| formula | space group | theory | result |
|---|---|---|---|
| Fr4NaLi3Te4 | I-42m | PET-MAD-S 1.6 (machine-learned potential) | shear modulus (Hill average) 5.99 GPa; Young's modulus (Hill average) 15.64 GPa; highest zone-centre vibration of the computed cell 282.4 cm⁻¹; energy of mixing from FrNaTe and FrLiTe in the P4/nmm structure 7.556 meV/atom; Poisson's ratio (Hill average) 0.305; longitudinal speed of sound in a polycrystal 2.006 km/s |
| cesium potassium scandium telluride CsK$_{3}$Sc$_{4}$Te$_{8}$ | No. 44 | PET-OMat-S (machine-learned potential) | shear modulus (Hill average) 16.84 GPa; Young's modulus (Hill average) 42.36 GPa; highest zone-centre vibration of the computed cell 233.7 cm⁻¹; energy of mixing from CsScTe2 and KScTe2 in the P63/mmc structure 4.663 meV/atom; Poisson's ratio (Hill average) 0.258; longitudinal speed of sound in a polycrystal 3.415 km/s |